{"formula": "C₁₂H₄F₄At₂O₂", "sg": "P1̄", "xc": "rVV10", "K0 [GPa]": 14}
{"formula": "ScRu₂BP", "sg": "Cmcm", "case": "using the YRu₂BP cell parameters", "xc": "DFT-r2SCAN", "K0 [GPa]": 156}